Relaxed structures from a DFT study of Na on Zn's site at the Te core of the 30° Shockley partial in ZnTe (F-43m)

They can include metastable forms and reference structures, such as a clean host or a free molecule. Learned potentials proposed many of the starting structures, and made any amorphous part.

The defect in the dipole's cell (NaTe288Zn287, net moment 1 μB), relaxed in r2SCAN:
576
Lattice="23.1802 -21.2111 1.0321 21.8721 21.2111 -1.1864 0 0 17.2967" pbc="T T T"
Te 11.878 10.123 -0.543
Zn 29.39 11.049 -0.541
Te 29.384 13.662 -0.511
Te 16.939 6.592 -0.375
Zn 26.933 7.517 -0.414
Te 19.409 10.127 -0.377
Te 26.907 10.146 -0.438
Zn 14.384 10.996 -0.44
Zn 21.904 11.013 -0.377
Te 14.407 13.666 -0.438
Te 21.904 13.659 -0.356
Zn 16.919 14.537 -0.365
Zn 24.401 14.554 -0.391
Zn 24.526 3.976 -0.26
Te 24.46 6.614 -0.347
Zn 19.431 7.474 -0.342
Te 24.418 17.192 -0.316
Zn 19.486 18.095 -0.269
Te 22.062 3.077 -0.233
Zn 14.694 0.359 -0.068
Zn 22.243 0.437 -0.071
Zn 29.672 0.504 -0.067
Te 27.244 -0.457 -0.05
Zn 27.431 -3.109 0.156
Te 30.057 -7.502 0.304
Te 32.577 -3.916 0.284
Zn 12.46 -3.095 0.281
Zn 32.561 -6.612 0.386
Zn 10.033 -6.742 0.527
Te 10.036 -4.157 0.555
Zn 35.115 -3.138 0.649
Te 40.148 -4.015 0.74
Zn 5.046 -3.104 0.803
Te 42.793 -0.457 0.897
Te 35.359 -0.448 0.935
Zn 40.341 0.458 0.95
Te 5.001 -0.464 1.03
Zn 2.599 0.471 1.068
Te 40.549 3.101 1.173
Zn 5.545 3.93 1.334
Zn 35.696 4.101 1.323
Te 35.685 6.708 1.391
Zn 33.17 0.733 1.539
Te 10.709 2.976 1.645
Te 33.186 3.29 1.594
Zn 8.116 7.447 1.566
Zn 30.661 7.576 1.602
Te 30.657 10.188 1.605
Te 13.159 6.574 1.698
Te 28.2 6.642 1.744
Te 15.648 10.121 1.731
Zn 25.65 11.025 1.731
Zn 28.133 14.546 1.667
Zn 13.199 3.899 1.765
Zn 28.233 4.016 1.823
Te 20.709 6.605 1.827
Zn 15.658 7.457 1.772
Zn 23.193 7.493 1.813
Te 23.161 10.134 1.782
Zn 18.149 11 1.781
Te 18.162 13.656 1.797
Te 25.64 13.658 1.755
Zn 20.665 14.544 1.812
Te 18.301 3.075 1.892
Te 25.791 3.083 1.911
Zn 20.779 3.958 1.912
Te 20.7 17.193 1.885
Zn 23.205 18.097 1.86
Te 16.046 -0.464 2.1
Te 23.511 -0.456 2.109
Te 30.973 -0.441 2.122
Zn 11.133 0.336 2.054
Zn 18.498 0.433 2.079
Zn 25.971 0.446 2.091
Te 26.15 -18.105 2.31
Zn 21.188 -17.206 2.312
Te 21.175 -3.977 2.265
Te 28.733 -3.974 2.344
Zn 16.168 -3.097 2.296
Zn 23.658 -3.101 2.264
Te 21.256 -14.561 2.387
Zn 23.767 -13.683 2.383
Te 23.78 -11.031 2.399
Zn 26.289 -10.168 2.435
Zn 18.788 -10.133 2.42
Te 18.752 -7.496 2.39
Te 26.273 -7.508 2.388
Zn 21.242 -6.62 2.355
Zn 28.775 -6.643 2.447
Te 13.716 -4.025 2.421
Zn 31.239 -3.12 2.395
Te 28.767 -14.61 2.454
Zn 16.314 -13.638 2.465
Te 31.303 -11.081 2.55
Te 16.292 -11.012 2.491
Zn 13.758 -6.645 2.491
Zn 33.806 -10.194 2.633
Te 33.817 -7.509 2.572
Te 8.74 -0.664 2.585
Zn 11.296 -10.189 2.651
Te 11.29 -7.583 2.673
Zn 8.779 -3.26 2.706
Zn 36.335 -6.67 2.75
Te 36.384 -3.996 2.815
Te 6.259 -4.046 2.928
Zn 38.92 -3.126 2.907
Te 39.082 -0.462 3.101
Zn 6.405 0.401 3.149
Zn 36.657 0.509 3.123
Zn 44.004 0.462 3.093
Te 1.386 -0.46 3.206
Zn 39.356 4.02 3.35
Te 6.816 3.031 3.506
Te 36.85 3.128 3.46
Zn 34.438 7.574 3.579
Te 9.374 6.525 3.744
Te 31.934 6.731 3.749
Zn 9.405 3.82 3.756
Zn 31.892 4.13 3.776
Zn 11.877 7.436 3.84
Te 11.879 10.12 3.781
Zn 29.394 11.059 3.78
Te 29.392 13.676 3.81
Zn 26.935 7.523 3.91
Te 19.415 10.132 3.946
Te 26.911 10.153 3.885
Zn 14.386 10.993 3.884
Zn 21.91 11.02 3.946
Te 14.407 13.663 3.886
Zn 24.412 14.563 3.928
Te 14.529 3.059 3.977
Te 29.497 3.122 3.991
Zn 17.013 3.946 4.035
Te 16.947 6.602 3.95
Te 24.461 6.617 3.977
Zn 19.439 7.481 3.982
Te 21.913 13.666 3.966
Zn 16.919 14.535 3.96
Te 24.441 17.203 3.997
Te 22.06 3.079 4.089
Zn 24.526 3.978 4.063
Zn 19.487 18.092 4.061
Zn 14.785 0.413 4.244
Te 12.344 -0.489 4.308
Te 19.771 -0.452 4.258
Te 27.249 -0.456 4.271
Zn 22.236 0.438 4.25
Zn 29.677 0.505 4.256
Te 24.942 -3.981 4.442
Zn 19.906 -3.093 4.417
Te 22.397 -18.105 4.47
Zn 24.926 -17.213 4.474
Te 24.999 -14.562 4.549
Te 22.506 -7.503 4.522
Zn 25.003 -6.634 4.536
Te 17.433 -3.981 4.466
Zn 27.432 -3.108 4.478
Te 17.526 -14.555 4.613
Zn 20.03 -13.67 4.557
Zn 27.527 -13.716 4.606
Te 20.031 -11.027 4.577
Te 27.543 -11.048 4.606
Zn 22.531 -10.151 4.559
Te 30.055 -7.504 4.628
Zn 17.495 -6.617 4.554
Te 32.576 -3.918 4.608
Zn 12.439 -3.12 4.559
Zn 30.055 -10.183 4.692
Zn 15.043 -10.138 4.668
Te 15.013 -7.512 4.651
Zn 32.56 -6.614 4.71
Te 12.55 -11.023 4.806
Zn 10.033 -6.699 4.835
Te 10.01 -4.099 4.859
Zn 35.114 -3.139 4.974
Te 40.149 -4.017 5.066
Zn 5.072 -3.09 5.115
Te 42.784 -0.461 5.248
Te 5.125 -0.449 5.297
Te 35.356 -0.449 5.262
Zn 2.693 0.453 5.337
Zn 40.335 0.459 5.289
Te 40.548 3.101 5.5
Zn 5.56 3.926 5.659
Zn 35.696 4.101 5.651
Te 35.686 6.709 5.721
Zn 33.169 0.735 5.867
Te 33.186 3.292 5.92
Zn 8.124 7.436 5.882
Zn 30.663 7.589 5.926
Te 30.659 10.204 5.93
Te 10.733 3.02 5.996
Te 13.171 6.591 6.028
Zn 28.141 14.559 5.989
Zn 13.228 3.923 6.11
Zn 28.236 4.023 6.146
Te 28.204 6.651 6.068
Zn 15.671 7.468 6.1
Zn 23.197 7.499 6.137
Te 15.655 10.131 6.056
Te 23.167 10.14 6.106
Zn 18.158 11.008 6.105
Zn 25.655 11.034 6.055
Te 18.172 13.664 6.121
Te 25.648 13.668 6.078
Zn 20.678 14.552 6.135
Te 18.31 3.08 6.222
Te 25.795 3.087 6.234
Zn 20.789 3.963 6.238
Te 20.714 6.61 6.152
Te 20.723 17.201 6.207
Zn 23.234 18.107 6.179
Te 16.042 -0.454 6.434
Te 23.521 -0.454 6.422
Te 30.972 -0.44 6.448
Zn 11.039 0.39 6.431
Zn 18.503 0.437 6.403
Zn 25.979 0.45 6.41
Te 8.676 -0.625 6.468
Te 26.172 -18.111 6.624
Zn 21.187 -17.206 6.641
Te 21.181 -3.978 6.587
Zn 16.163 -3.093 6.618
Zn 23.663 -3.1 6.587
Te 21.254 -14.561 6.714
Zn 23.764 -13.68 6.712
Te 23.779 -11.029 6.725
Zn 18.793 -10.137 6.745
Te 18.759 -7.5 6.713
Te 26.272 -7.505 6.711
Zn 21.248 -6.622 6.678
Te 13.696 -3.993 6.732
Te 28.733 -3.97 6.668
Zn 31.238 -3.119 6.718
Te 28.773 -14.612 6.77
Zn 16.317 -13.644 6.79
Te 16.299 -11.02 6.815
Zn 26.286 -10.164 6.756
Zn 13.748 -6.622 6.812
Zn 28.773 -6.638 6.768
Te 31.306 -11.088 6.867
Te 33.817 -7.509 6.896
Zn 33.806 -10.194 6.956
Zn 11.287 -10.141 6.981
Te 11.268 -7.524 7.007
Zn 8.758 -3.128 7.027
Zn 36.336 -6.671 7.074
Te 36.383 -3.996 7.139
Te 6.271 -4.033 7.247
Zn 38.919 -3.128 7.233
Te 39.076 -0.464 7.433
Zn 44.068 0.456 7.41
Te 1.471 -0.45 7.508
Zn 6.553 0.429 7.486
Zn 36.653 0.509 7.45
Zn 39.358 4.021 7.677
Te 6.835 3.066 7.838
Te 36.852 3.127 7.785
Zn 34.434 7.588 7.9
Zn 9.415 3.855 8.109
Zn 31.891 4.135 8.1
Te 9.38 6.552 8.07
Te 31.933 6.737 8.072
Te 11.884 10.132 8.105
Zn 29.399 11.076 8.106
Te 29.392 13.697 8.138
Zn 11.886 7.45 8.172
Zn 26.94 7.533 8.234
Te 26.917 10.165 8.21
Zn 14.392 11.001 8.208
Te 14.412 13.67 8.21
Te 14.537 3.07 8.312
Te 29.497 3.125 8.315
Te 16.953 6.607 8.277
Te 24.468 6.624 8.301
Zn 19.445 7.487 8.307
Te 19.421 10.139 8.271
Zn 21.917 11.026 8.271
Te 21.923 13.673 8.29
Zn 16.925 14.54 8.283
Zn 24.423 14.571 8.254
Te 24.457 17.212 8.324
Te 22.07 3.084 8.414
Zn 17.024 3.951 8.368
Zn 24.534 3.985 8.387
Zn 19.499 18.095 8.379
Te 12.305 -0.476 8.595
Te 19.805 -0.452 8.56
Te 27.246 -0.454 8.598
Zn 14.759 0.424 8.58
Zn 22.263 0.443 8.565
Zn 29.673 0.508 8.581
Zn 19.908 -3.095 8.736
Te 22.414 -18.107 8.789
Zn 24.942 -17.22 8.789
Te 22.507 -7.5 8.849
Te 17.434 -3.982 8.78
Te 24.943 -3.979 8.768
Zn 27.433 -3.106 8.804
Te 17.528 -14.555 8.941
Te 25.005 -14.566 8.868
Zn 20.031 -13.668 8.885
Zn 27.527 -13.707 8.919
Te 20.033 -11.026 8.905
Te 27.544 -11.041 8.924
Zn 22.533 -10.148 8.887
Te 30.055 -7.496 8.946
Zn 17.497 -6.618 8.872
Zn 25.004 -6.633 8.862
Te 32.576 -3.914 8.931
Zn 12.432 -3.104 8.896
Zn 30.054 -10.171 9.002
Zn 15.045 -10.14 8.983
Te 15.016 -7.516 8.956
Zn 32.561 -6.61 9.032
Te 12.545 -11.005 9.125
Zn 10.009 -6.607 9.176
Te 9.965 -3.988 9.198
Zn 35.114 -3.138 9.297
Te 40.158 -4.012 9.388
Zn 5.096 -3.102 9.443
Te 5.225 -0.453 9.594
Te 42.81 -0.458 9.556
Te 35.352 -0.448 9.587
Zn 40.355 0.459 9.605
Zn 2.77 0.455 9.659
Te 40.557 3.101 9.822
Zn 5.559 3.963 9.982
Zn 35.695 4.102 9.971
Te 35.687 6.71 10.036
Zn 33.165 0.737 10.19
Te 33.186 3.293 10.242
Zn 8.114 7.489 10.188
Zn 30.664 7.593 10.249
Te 10.717 3.025 10.326
Te 30.659 10.209 10.253
Zn 28.147 14.569 10.324
Zn 13.217 3.918 10.445
Te 13.171 6.592 10.355
Te 28.204 6.653 10.391
Zn 15.67 7.471 10.426
Te 15.657 10.135 10.38
Te 23.172 10.146 10.431
Zn 18.159 11.011 10.429
Zn 25.66 11.041 10.382
Te 18.174 13.667 10.444
Te 25.654 13.676 10.407
Te 18.322 3.086 10.549
Zn 28.236 4.025 10.471
Te 20.72 6.617 10.477
Zn 23.203 7.505 10.461
Zn 20.679 14.554 10.458
Te 20.725 17.204 10.529
Zn 23.235 18.111 10.502
Te 25.795 3.088 10.559
Zn 20.797 3.971 10.563
Te 16.117 -0.457 10.702
Zn 11.063 0.376 10.75
Zn 18.556 0.443 10.699
Zn 25.973 0.451 10.739
Te 23.513 -0.451 10.754
Te 30.969 -0.44 10.771
Te 26.186 -18.106 10.945
Te 21.177 -3.973 10.912
Zn 16.158 -3.094 10.932
Zn 23.66 -3.098 10.912
Zn 21.197 -17.208 10.961
Te 21.26 -14.563 11.038
Zn 23.772 -13.684 11.034
Te 23.783 -11.031 11.049
Te 18.755 -7.495 11.037
Te 26.274 -7.506 11.036
Zn 21.244 -6.617 11.004
Te 13.704 -4.024 11.034
Te 28.733 -3.972 10.993
Zn 31.239 -3.119 11.043
Te 28.772 -14.582 11.086
Zn 16.317 -13.637 11.114
Te 16.296 -11.012 11.139
Zn 26.291 -10.166 11.081
Zn 18.791 -10.132 11.069
Zn 13.756 -6.638 11.118
Zn 28.776 -6.642 11.094
Te 31.304 -11.05 11.182
Te 33.821 -7.497 11.219
Zn 33.811 -10.18 11.279
Zn 11.279 -10.115 11.297
Te 11.258 -7.495 11.323
Zn 36.34 -6.664 11.397
Zn 8.766 -3.107 11.425
Te 36.388 -3.99 11.462
Te 6.282 -4.021 11.587
Zn 38.925 -3.125 11.553
Te 39.082 -0.461 11.746
Zn 44.087 0.455 11.72
Te 8.841 -0.552 11.753
Te 1.496 -0.446 11.813
Zn 6.488 0.474 11.768
Zn 36.657 0.51 11.769
Zn 39.361 4.022 11.997
Te 36.853 3.129 12.105
Te 6.816 3.104 12.15
Zn 34.436 7.582 12.214
Zn 9.402 3.951 12.422
Zn 31.891 4.134 12.423
Te 9.364 6.623 12.367
Te 31.933 6.735 12.394
Te 11.887 10.145 12.428
Zn 29.4 11.075 12.432
Zn 11.886 7.464 12.495
Te 26.917 10.161 12.535
Zn 14.394 11.007 12.532
Te 14.413 13.675 12.533
Te 29.398 13.694 12.467
Te 14.547 3.069 12.634
Te 29.496 3.124 12.639
Te 16.956 6.616 12.602
Te 24.466 6.621 12.626
Zn 19.446 7.49 12.631
Zn 26.938 7.53 12.558
Te 19.419 10.141 12.595
Zn 21.914 11.026 12.594
Te 21.916 13.672 12.615
Zn 16.926 14.542 12.606
Zn 24.415 14.57 12.58
Te 22.066 3.082 12.741
Zn 17.019 3.962 12.688
Zn 24.53 3.982 12.712
Te 24.443 17.211 12.652
Zn 19.497 18.096 12.701
Te 12.537 -0.507 12.791
Te 27.245 -0.455 12.922
Te 19.778 -0.446 12.906
Zn 14.903 0.423 12.861
Zn 22.242 0.44 12.9
Zn 29.672 0.506 12.906
Te 22.418 -18.107 13.113
Zn 24.947 -17.223 13.113
Te 17.427 -3.975 13.103
Te 24.941 -3.979 13.092
Zn 19.9 -3.088 13.06
Zn 27.431 -3.108 13.129
Te 25.011 -14.569 13.193
Zn 20.032 -13.668 13.206
Te 20.032 -11.025 13.227
Zn 22.533 -10.148 13.209
Te 22.506 -7.5 13.172
Zn 17.49 -6.61 13.196
Zn 25.003 -6.634 13.187
Zn 12.459 -3.075 13.195
Te 17.529 -14.553 13.262
Zn 27.534 -13.707 13.251
Te 27.546 -11.041 13.253
Zn 30.058 -10.177 13.34
Zn 15.043 -10.13 13.31
Te 15.009 -7.506 13.284
Te 30.057 -7.498 13.276
Te 32.577 -3.914 13.256
Te 12.548 -11.013 13.428
Zn 32.562 -6.61 13.358
Zn 10.023 -6.608 13.527
Te 9.989 -3.998 13.587
Zn 35.115 -3.137 13.621
Te 40.157 -4.011 13.711
Zn 5.079 -3.094 13.773
Te 42.808 -0.457 13.862
Te 5.189 -0.448 13.918
Te 35.355 -0.447 13.907
Zn 40.353 0.46 13.92
Zn 2.742 0.451 14.002
Te 40.555 3.102 14.145
Zn 5.55 3.949 14.317
Zn 35.696 4.102 14.292
Te 35.685 6.709 14.356
Na 10.334 0.168 14.497
Zn 33.166 0.735 14.511
Zn 8.124 7.455 14.541
Te 10.666 3.117 14.575
Te 33.186 3.292 14.565
Zn 30.661 7.584 14.573
Te 30.659 10.197 14.576
Zn 28.118 14.529 14.644
Zn 13.167 3.909 14.741
Te 13.17 6.594 14.671
Te 28.201 6.647 14.715
Zn 15.662 7.474 14.749
Te 15.655 10.136 14.704
Zn 25.645 11.019 14.705
Te 25.627 13.649 14.731
Zn 28.234 4.019 14.795
Te 20.71 6.607 14.801
Zn 23.193 7.492 14.786
Te 23.158 10.132 14.755
Zn 18.156 11.009 14.754
Te 18.169 13.665 14.769
Zn 20.673 14.552 14.783
Zn 23.22 18.107 14.831
Te 18.308 3.078 14.872
Te 25.793 3.084 14.884
Zn 20.783 3.961 14.888
Te 20.712 17.201 14.855
Te 16.063 -0.454 15.093
Te 23.511 -0.454 15.08
Te 30.97 -0.44 15.095
Zn 18.511 0.435 15.061
Zn 25.971 0.447 15.063
Te 21.173 -3.974 15.235
Zn 23.657 -3.1 15.236
Te 26.173 -18.11 15.276
Zn 21.195 -17.208 15.283
Zn 21.241 -6.618 15.326
Te 28.733 -3.972 15.318
Zn 16.154 -3.091 15.258
Te 21.259 -14.562 15.36
Te 28.774 -14.594 15.421
Zn 23.771 -13.684 15.355
Zn 16.316 -13.638 15.436
Te 23.782 -11.031 15.372
Zn 26.291 -10.167 15.408
Zn 18.789 -10.131 15.391
Te 18.751 -7.494 15.359
Te 26.274 -7.507 15.361
Zn 28.776 -6.642 15.42
Te 13.697 -3.996 15.376
Zn 31.239 -3.119 15.367
Te 31.306 -11.071 15.52
Te 16.294 -11.012 15.461
Te 33.82 -7.502 15.545
Zn 13.756 -6.614 15.454
Zn 11.292 -10.165 15.61
Zn 33.808 -10.186 15.607
Te 11.286 -7.556 15.632
Zn 36.338 -6.666 15.722
Te 36.386 -3.992 15.786
Zn 8.695 -3.156 15.817
Te 6.221 -4.071 15.915
Zn 38.922 -3.125 15.877
Zn 44.051 0.457 16.04
Te 39.082 -0.461 16.065
Te 1.45 -0.449 16.14
Zn 36.657 0.511 16.092
Zn 6.299 0.368 16.191
Zn 39.358 4.023 16.32
Te 36.851 3.13 16.429
Te 6.774 3.026 16.481
Zn 34.439 7.57 16.542
Te 8.573 -0.694 16.564
Zn 9.368 3.836 16.698
Zn 31.891 4.129 16.747
Te 9.36 6.546 16.729
Te 31.933 6.729 16.719
Zn 11.869 7.436 16.809
Te 14.504 3.031 16.939
Te 29.496 3.121 16.963
Zn 16.981 3.93 17.004
Te 12.281 -0.542 17.193
Te 19.781 -0.452 17.237
Te 22.406 -18.108 17.439
Zn 24.934 -17.219 17.438
Te 17.427 -3.978 17.431
Te 24.94 -3.981 17.416
Zn 19.901 -3.094 17.388
Te 25.005 -14.566 17.517
Zn 20.03 -13.667 17.528
Te 20.03 -11.024 17.55
Zn 22.531 -10.149 17.532
Te 22.504 -7.501 17.495
Zn 17.493 -6.613 17.524
Zn 25.001 -6.634 17.511
Te 17.526 -14.553 17.585
Zn 27.532 -13.713 17.579
Te 27.545 -11.046 17.58
Zn 15.042 -10.134 17.633
Te 15.011 -7.508 17.611
Zn 30.057 -10.18 17.666
Te 12.551 -11.027 17.759
